Task: estimate the r2SCAN+rVV10 and r2SCAN result for AgCN4H4 (space group No. 2).
Answer: position of the strongest infrared absorption band 2088 cm-1, band strength A of the most intense IR absorption 3005 km/mol, summed IR intensity ΣI_IR 4532 km/mol and highest polar LO phonon frequency 3472 cm-1

Task: estimate the r2SCAN+rVV10 result for AgInGeS4 (space group No. 82) (at a temperature of 300 K).
Answer: median MFP of heat-carrying phonons 40 nm, median phonon group velocity (heat-carrying modes) 1.7 km s⁻¹ and τ_median of heat-conducting phonons 21 ps

Task: estimate the r2SCAN meta-GGA result for Cs2K2TeO5 (space group No. 136).
Answer: root-mean-square displacement of oxygen along the c axis at 298 K 0.106 angstrom and root mean square atomic displacement (O, ⊥ c, 298 K) 0.138 angstrom

Task: estimate the r2SCAN+rVV10 result for Mg5Te4S (space group No. 119) (at a temperature of 300 K).
Answer: phononic part of the thermal conductivity 7.6 W/(m·K), lattice thermal conductivity κ_pure of isotopically pure material 7.9 W/(m·K), lattice thermal conductivity at a crystallite size of 100 nm 3.8 W/(m·K), lattice thermal diffusivity 6.1 mm²/s, heat capacity at constant volume (Cv) 1.25 MJ/(m³ K) and anharmonic phonon linewidth as a percentage of phonon frequency (weighted by heat capacity) 0.92

Task: estimate the r2SCAN+SOC result for BaZnSbF (space group P4/nmm) (remark: The undoped crystal's own electrons and holes change the coefficient by 10 μV/K or more up to 10²⁰ per cm³ at 300 K, up to 10²⁰ at 600 K and up to 10²¹ at 900 K, and the second set's often at heavier doping and lower temperature too. Those values, of which some even have their sign reversed, hang on the gap, and on giving electrons and holes the same relaxation time. r2SCAN can close a real gap).
Answer: Seebeck coefficient at zero doping and 300 K with 1/τ(E) ∝ DOS(E) -59 μV K⁻¹, Seebeck coefficient at zero doping and 600 K with 1/τ(E) ∝ DOS(E) -91 μV K⁻¹ and Seebeck coefficient at zero doping and 900 K with 1/τ(E) ∝ DOS(E) -94 μV K⁻¹

Task: estimate the r2SCAN meta-GGA result for pentaniobium trisilicide (space group No. 140).
Answer: root-mean-square displacement of niobium along the c axis at 298 K 0.055 angstrom, root mean square atomic displacement (Nb, ⊥ c, 298 K) 0.054 angstrom, root-mean-square displacement of silicon along the c axis at 298 K 0.064 angstrom and root mean square atomic displacement (Si, ⊥ c, 298 K) 0.057 angstrom

Q: What does r2SCAN+U and HSE06 give for Co3O2(BO3) ludwigite?
A: The position of the strongest infrared absorption band is 1218 cm-1, the band strength A of the most intense IR absorption is 1702 km/mol, the summed IR intensity ΣI_IR is 6364 km/mol and the highest polar LO phonon frequency is 1364 cm-1.

Q: What does r2SCAN meta-GGA give for chenite (Pb4Cu(SO4)2(OH)6)?
A: The calculated Eg^dir is 2.22 eV and the calculated band-gap energy (incl. SOC) is 2.04 eV.

Task: estimate the r2SCAN+rVV10 result for Ba(O2)5 (space group No. 124) (remark: has imaginary modes; may be too low, without LO-TO splitting).
Answer: high-frequency edge of the phonon DOS 1574 cm-1

Task: estimate the HSE06+SOC result for YMgCuP2 (space group P3m1).
Answer: thermopower S (undoped, T = 600 K) 121 μV K⁻¹ and thermopower S (undoped, T = 900 K) 71 μV K⁻¹

Q: What does r2SCAN meta-GGA give for Bi3TaO7 (space group No. 2)?
A: The conduction-band Fröhlich electron–phonon coupling constant is 3.33, the polaron binding energy for electrons is 198 meV, the conduction-band polaron mass is 3.4 m0, the hole Fröhlich coupling constant is 2.78, the hole polaron binding energy is 164 meV and the polaron mass for holes is 2.0 m0.

Task: estimate the r2SCAN meta-GGA result for antiperovskite Nd3InN (space group Pm-3m).
Answer: temperature coefficient of resistivity at 300 K 0.37 % per K, electrical resistivity at 77 K 5.2 micro-ohm cm, electrical resistivity ρ at 300 K of a 8 nm wire oriented along the most favourable of the three axes 54 micro-ohm cm, current-weighted carrier mean free path ℓ (300 K) 8.7 nm, Drude relaxation time at 300 K 15 fs and Wiedemann–Franz electronic thermal conductivity at 300 K 24 W/(m·K)

Q: What does r2SCAN+U+rVV10 give for alpha-VTeO4 (space group P21/c) (at 600 K)?
A: The force from third-order IFCs as % of that from second-order IFCs at classical thermal displacements is 21, the percentage of the inverse lifetime of heat-carrying phonons due to four-phonon collisions is 12 and the 100 × κC/(κP + κC) is 17.

Task: estimate the r2SCAN meta-GGA result for CaLa2HfO6 (space group No. 14).
Answer: NN Hf–O separation 2.07 angstrom, NN Ca–O separation 2.30 angstrom and NN La–O separation 2.37 angstrom

Task: estimate the r2SCAN+rVV10 result for ScAlSe3 (space group Pnma).
Answer: phonon free energy Fph(50 K) 35 meV atom⁻¹, phonon free energy Fph(100 K) 31 meV atom⁻¹, phonon free energy Fph(200 K) 13 meV atom⁻¹, phonon free energy Fph(298 K) -16 meV atom⁻¹, phonon free energy Fph(600 K) -145 meV atom⁻¹ and phonon free energy Fph(1000 K) -376 meV atom⁻¹

Q: What does r2SCAN+rVV10 and r2SCAN give for Sr3Ge2As4 (space group No. 14)?
A: The hole Fröhlich coupling constant is 0.899, the hole polaron binding energy is 21 meV, the polaron mass for holes is 0.90 m0 and the mean polar LO phonon energy is 23 meV.

Task: estimate the r2SCAN+SOC result for electrons in the conduction band of zincblende GeSi (remark: The undoped crystal's own electrons and holes change the coefficient by 10 μV/K or more up to 10¹⁹ per cm³ at 900 K, and the second set's often at heavier doping and lower temperature too. Those values hang on the gap, and on giving electrons and holes the same relaxation time. r2SCAN usually makes a gap too narrow. HSE06 gives these bands a gap of 1.04 eV).
Answer: peak thermoelectric power factor per relaxation time at 600 K for a thermopower magnitude of 100 μV/K or more 45 ×10¹⁰ W/(m K² s)

Task: estimate the HSE06+SOC result for electrons in the conduction band of NaInS2 (space group No. 166).
Answer: thermopower at 900 K for a doping level of 1e+18 cm⁻³ -628 μV K⁻¹, thermopower at 900 K for a doping level of 1e+19 cm⁻³ -431 μV K⁻¹, thermopower at 900 K for a doping level of 1e+20 cm⁻³ -239 μV K⁻¹ and thermopower at 900 K for a doping level of 1e+21 cm⁻³ -90 μV K⁻¹

Task: estimate the PBEsol+U result for Eu2BN2Br (space group No. 166).
Answer: highest polar LO phonon frequency 1783 cm-1

Task: estimate the r2SCAN+U and HSE06 result for CaLaMnSnO6 (space group P1) (remark: signs depend on the cell's orientation).
Answer: piezoelectric modulus e11 -0.05 C/m2, piezoelectric modulus e12 0.30 C/m2, piezoelectric modulus e13 0.19 C/m2, piezoelectric modulus e14 -0.02 C/m2, piezoelectric modulus e15 -0.10 C/m2 and piezoelectric modulus e16 0.00 C/m2

Task: estimate the r2SCAN meta-GGA result for BaPd(PO4)2 (space group No. 148) (at a temperature of 300 K).
Answer: κL along a in a single 100 nm grain 4.1 W/(m·K), phonon thermal conductivity in the b direction inside one 100 nm grain 4.1 W/(m·K) and intragrain lattice thermal conductivity along c for a grain size of 100 nm 1.9 W/(m·K)

Q: What does r2SCAN meta-GGA give for YAuO2 (space group No. 166)?
A: The position of the strongest infrared absorption band is 337 cm-1, the band strength A of the most intense IR absorption is 1299 km/mol, the summed IR intensity ΣI_IR is 2518 km/mol and the highest polar LO phonon frequency is 673 cm-1.

Q: What does r2SCAN+SOC give for hole carriers in magnesium hexafluorogermanate (space group No. 148) (remark: The holes are so heavy that they may hop rather than move in bands, which the calculation assumes)?
A: The thermopower at 900 K for a doping level of 1e+18 cm⁻³ is 944 μV K⁻¹, the thermopower at 900 K for a doping level of 1e+19 cm⁻³ is 746 μV K⁻¹, the thermopower at 900 K for a doping level of 1e+20 cm⁻³ is 548 μV K⁻¹ and the thermopower at 900 K for a doping level of 1e+21 cm⁻³ is 349 μV K⁻¹.

Q: What does r2SCAN+SOC give for TaIrSi (space group No. 62) (remark: The undoped crystal's own electrons and holes change the coefficient by 10 μV/K or more up to 10²¹ per cm³ at 300 K, up to 10²¹ at 600 K and up to 10²¹ at 900 K, and the second set's often at heavier doping and lower temperature too. Those values, of which some even have their sign reversed, hang on the overlap, and on giving electrons and holes the same relaxation time. HSE06 gives these bands no gap)?
A: The thermopower S (undoped, T = 300 K) is 0 μV K⁻¹, the thermopower S (undoped, T = 600 K) is -2 μV K⁻¹ and the thermopower S (undoped, T = 900 K) is -5 μV K⁻¹.